Simulation summary

| Formula | Case | Functional | Remark | Energy difference between the polarities (polarized up minus down) [J/m²] |
|---|---|---|---|---|
| MFM capacitor of tetragonal (P4mm) PbTiO3 (001) with its VN(001) top and bottom electrodes shorted | 16 cation planes thick, ending in TiO2 below and PbO above, rock-salt VN strained to fit the film, abrupt single-domain model | r2SCAN+rVV10 | not checked against measurements; the electrode is strained by up to 5.3% | 0.27 |
| short-circuited Ru(0001)/Hf0.5Zr0.5O2(111)/Ru(0001) capacitor with a polar Pca2_1 film | 6 cation planes thick, ordered alloy, hcp Ru strained to fit the film, abrupt single-domain model, polarization counted from cubic fluorite, with Al in place of the metal of the electrode's first plane at its top interface | PBEsol with a finer k-mesh on r2SCAN+rVV10 geometries | not checked against measurements | 0.27 |
| short-circuited RuAl/KNbO3/RuAl (001) heterostructure with Ru-terminated RuAl and with KNbO3 in the tetragonal P4mm phase | 16 cation planes thick, ending in NbO2 below and KO above, CsCl-type RuAl strained to fit the film, abrupt single-domain model | PBEsol on r2SCAN+rVV10 geometries | not checked against measurements; the electrode is strained by up to 5.8% | 0.09 |
| a shorted capacitor of polar (Pca21) Hf0.5Zr0.5O2 (001) between O-ended RuO2(100) electrodes | 8 cation planes thick, ordered alloy, rutile RuO2 strained to fit the film, abrupt single-domain model, polarization counted from cubic fluorite, with 1 O removed for each outermost cation at its top interface | PBEsol on r2SCAN+rVV10 geometries | not checked against measurements; an electrode reconstructed; an energy is sensitive to spin | 0.27 |
| short-circuited TiN(111)/ZrO2(001)/TiN(111) capacitor with a polar Pca2_1 film and Ti-terminated electrodes | 8 cation planes thick, rock-salt TiN strained to fit the film, abrupt single-domain model, polarization counted from cubic fluorite, with 1/2 O added for each outermost cation at its top interface | LDA on r2SCAN+rVV10 geometries | not checked against measurements | -0.07 |
| shorted MIM capacitor with a wurtzite Al0.67Sc0.33N(0001) dielectric and Pt(111) electrodes | 8 cation planes thick, ordered alloy with zigzag chains of the rarer cation, fcc Pt strained to fit the film, abrupt single-domain model, with Ti in place of the metal of the electrode's first plane at its top interface | spin-polarized r2SCAN+rVV10 on geometries relaxed without spin | not checked against measurements; an electrode reconstructed | 2.85 |
| a shorted capacitor of polar (Pca21) Hf0.5Zr0.5O2 (001) between Si-ended CoSi2(001) electrodes | 8 cation planes thick, ordered alloy, fluorite-type CoSi2 strained to fit the film, abrupt single-domain model, polarization counted from cubic fluorite, with 1/2 N added for each outermost cation at its top interface | PBEsol with a finer k-mesh on r2SCAN+rVV10 geometries | not checked against measurements; the electrode is strained by up to 5.1% | 0.58 |
| short-circuited Cu(001)/PbZr0.5Ti0.5O3(001)/Cu(001) capacitor with a tetragonal P4mm film | 16 cation planes thick, ending in (Zr,Ti)O2 below and PbO above, ordered alloy, fcc Cu strained to fit the film, single domain | LDA on r2SCAN+rVV10 geometries | not checked against measurements; an interface reacted | -0.79 |
| short-circuited TiN(111)/Hf0.5Zr0.5O2(001)/TiN(111) capacitor with a polar Pca2_1 film and Ti-terminated electrodes | 8 cation planes thick, ordered alloy, rock-salt TiN strained to fit the film, abrupt single-domain model, polarization counted from cubic fluorite, with Pt in place of the metal of the electrode's first plane at its top interface | PBEsol with a finer k-mesh on r2SCAN+rVV10 geometries | not checked against measurements; an electrode reconstructed | -2.00 |
| short-circuited Mo(110)/HfO2(001)/Mo(110) capacitor with a polar Pca2_1 film | 8 cation planes thick, bcc Mo strained to fit the film, abrupt single-domain model, polarization counted from cubic fluorite, with 1 O removed for each outermost cation at its top interface | PBEsol with a finer k-mesh on r2SCAN+rVV10 geometries | not checked against measurements; an energy is sensitive to the k-mesh | 0.36 |
| wurtzite AlN(0001) capacitor with Ru(0001) electrodes under short-circuit boundary conditions | 8 cation planes thick, hcp Ru strained to fit the film, abrupt single-domain model, with 1/3 N removed for each outermost cation at its top interface | PBEsol with a finer k-mesh on r2SCAN+rVV10 geometries | not checked against measurements | 0.33 |
| a shorted capacitor of tetragonal (P4mm) PbTiO3 (001) between Rh(001) electrodes | 16 cation planes thick, ending in TiO2 below and PbO above, fcc Rh strained to fit the film, abrupt single-domain model | spin-polarized r2SCAN+rVV10 on geometries relaxed without spin | not checked against measurements | -0.87 |
| a shorted capacitor of polar (Pca21) Hf0.5Zr0.5O2 (111) between Pt(111) electrodes | 6 cation planes thick, ordered alloy, fcc Pt strained to fit the film, abrupt single-domain model, polarization counted from cubic fluorite, with W in place of all the outermost cations and 1 O added for each outermost cation at its top interface | LDA on r2SCAN+rVV10 geometries | not checked against measurements; an electrode reconstructed | 0.08 |
| short-circuited RuAl(110)/Hf0.5Zr0.5O2(001)/RuAl(110) capacitor with a ferroelectric Pca2_1 film | 8 cation planes thick, ordered alloy, CsCl-type RuAl strained to fit the film, abrupt single-domain model, polarization counted from cubic fluorite, with 1 O added for each outermost cation at its top interface | PBEsol with a finer k-mesh on r2SCAN+rVV10 geometries | not checked against measurements; an electrode reconstructed | -0.34 |
| P4mm PbTiO3(001) ferroelectric capacitor with RuO2-terminated SrRuO3(001) top and bottom electrodes in short circuit | 17 cation planes thick, ending in PbO, cubic perovskite SrRuO3 strained to fit the film, abrupt single-domain model, with Ca in place of all the outermost cations at its top interface | PBEsol with a finer k-mesh on r2SCAN+rVV10 geometries | not checked against measurements | -0.09 |
| shorted capacitor of polar (Pca21) Hf0.5Zr0.5O2 (001) on Ti-ended TiN(111) and under Ir(111) | 8 cation planes thick, ordered alloy, rock-salt TiN and fcc Ir strained to fit the film, abrupt single-domain model, polarization counted from cubic fluorite | spin-polarized r2SCAN+rVV10 on geometries relaxed without spin | not checked against measurements; the top electrode is strained by up to 6.9% | -2.05 |
| short-circuited NiAl/PbZr0.5Ti0.5O3/NiAl (001) heterostructure with Ni-terminated NiAl and with PbZr0.5Ti0.5O3 in the tetragonal P4mm phase | 16 cation planes thick, ending in (Zr,Ti)O2 below and PbO above, ordered alloy, CsCl-type NiAl strained to fit the film, abrupt single-domain model | spin-polarized r2SCAN+rVV10 on geometries relaxed without spin | not checked against measurements | -0.70 |